Calculated properties

When orthorhombic Cr<sub>3</sub>MoTi<sub>2</sub>V<sub>10</sub> in Pmmm is calculated with DFT-LDA (remark: doubtful: it includes the strain energy of another functional's geometry), the energy of mixing from TiV5Mo2 and TiV5Cr2 in the I4/mmm structure is 2.223 meV/atom.